Computed values

ordered Mg0.25Zn0.75S [P3m1], keeping the CdZn3S4 lattice
functional: GGA-PBEsol
bulk modulus: 65 GPa

Ni3AgCu2Ge2 [Pmm2]
functional: PET-OMat-S (machine-learned potential)
bulk modulus: 132 GPa

SrPbTi2O6 [Pmm2]
functional: MACE-MPA-0 (machine-learned potential)
bulk modulus: 56 GPa

InBPSb [R3m], keeping the InBPAs lattice
functional: GGA-PBEsol
bulk modulus: 124 GPa

CoCu2Al6 [P-3m1]
functional: PET-OMat-S (machine-learned potential)
bulk modulus: 98 GPa

rock-salt InAs [Fm-3m]
functional: GGA-PBEsol
bulk modulus: 72 GPa
expt.: bulk modulus = 40.6 GPa (6-coordinate, high-pressure phase)

Pb2TiMnO6 [Fm-3m]
functional: SevenNet-l3i5 (machine-learned potential)
remark: not the ground state
bulk modulus: 149 GPa

BaAl2SnO6 [P4/mmm]
functional: MACE-MPA-0 (machine-learned potential)
bulk modulus: 164 GPa

Cd3ZnSe4 [Pm]
functional: GGA-PBEsol
bulk modulus: 54 GPa

AuScTe2 [R3m]
functional: PET-OMat-S (machine-learned potential)
bulk modulus: 13 GPa

ZrZn2Al [P4/mmm]
functional: GGA-PBEsol
bulk modulus: 112 GPa

PbGe [F-43m]
functional: AM05
bulk modulus: 40 GPa